DFT results

LAK on r2SCAN geometries gives a Ga atom (bonded to 4 O; 2.83 Å from the defect) at interstitial H (charge -1; as H on metal; nearest metals Ga at 1.6 Å, Zn at 2.0 Å, Ga at 2.8 Å, In at 3.0 Å and Ga at 3.3 Å) in amorphous InGaZnO4 (remark: such values missed their lab check; a learned potential made the glass; usually not the lowest form at this charge; includes a lasting rearrangement of the glass) a ⁷¹Ga QCC (C_Q) of -17.2 MHz.

HSE06 on r2SCAN geometries predicts that a Ga atom (bonded to 5 O; to 4 O without the defect; 3.51 Å from the defect) at an O vacancy (charge +2; the missing O was bonded to 3 Ga; nearest metals Ga at 1.7 Å, Ga at 1.9 Å, Zn at 3.1 Å, Zn at 3.3 Å and Ga at 3.4 Å) in a-In–Ga–Zn–O with cation ratio In:Ga:Zn = 1:3:2 (remark: such values missed their lab check; a learned potential made the glass; includes a lasting rearrangement of the glass) has a ⁷¹Ga QCC (C_Q) of -12.2 MHz.